Simulation summary

1. TeSe3 [P4/mmm, #123]: MACE-MPA-0 (machine-learned potential) total-energy difference E − E(ordered Cmmm) 40.82 meV per atom
2. Ga3AlSb2As2 [P-4m2]: PBEsol effective mass of electrons 0.03 m_0
3. WTiO4 [Cmmm, #65], [100]–[010] shear strain: +2.25%: PBE density of states within about 0.2 eV of the Fermi energy 0.640 states/eV per atom, strain energy 0.714 meV per atom, τ 0.993 GPa
4. SiCO4 [P2], +3% biaxial strain in the (001) plane: PBEsol calculated bandgap energy 6.12 eV
5. YSc2Ga3N6 [Cm], on the lattice of YSc2In3N6: PBE calculated minimum direct energy gap 1.476 eV
6. ordered W0.75Mo0.25S0.5Se1.5 [P3m1, #156], -3% axial strain in the [1-100] direction: PBE+D3(BJ) volume 18.8 Å³/atom
7. BiYO2Te [I4mm, #107]: PBE+D3(BJ) volume 19.4 Å³/atom
8. Mg2CdZnO4 [P4/mmm], -1% biaxial strain in the (100) plane: PBE lowest optical phonon frequency at Γ (imaginary shown as negative) 90.33 cm⁻¹